Computed values

| compound | symmetry | case | method | remark | result |
|---|---|---|---|---|---|
| ordered K0.5Li0.5S | No. 194 | - | PBEsol | - | hole conductivity effective mass (directional harmonic mean) 0.734 m_e |
| tungsten rhenium selenide (WReSe4) | No. 187 | at p = 0.5 GPa | PBE+D3(BJ) | doubtful | c-axis lattice parameter 12.61 Å |